| Crystal | Case | Method | Remark | net per-cycle Ru growth at 400 °C [atoms/nm²] |
|---|---|---|---|---|
| O3-based thermal ALD of ruthenium from [Ru(η⁶-p-cymene)(η⁴-1,3-cyclohexadiene)] on Ru(10-11) | doses: 10 Pa for 2 s then 100 Pa for 10 s, with 5 s purges, chd: 1,3-cyclohexadiene, cymene: p-cymene | a mean-field microkinetic model on RPBE//rev-vdW-DF2 (worse than guessing on published processes) | this model missed its lab check; the model has no sink for the precursor's carbon, so any that stays limits growth; saturation is unsure, as dense layers rebuild the surface; etching; that may be false, as this functional puts deposition too far uphill; etching may be this functional's error | -0.51 |